Simulation summary

UMn2Si2 (I4/mmm) by r2SCAN => absorption of a small sphere in water (400 to 700 nm) 15 μm²/μm³, absorption of a small sphere in water (700 to 1350 nm) 4.9 μm²/μm³
V₃PtC (R3̄m, #166) by r2SCAN => absorption of a small sphere in water (400 to 700 nm) 11 μm²/μm³, absorption of a small sphere in water (700 to 1350 nm) 3.8 μm²/μm³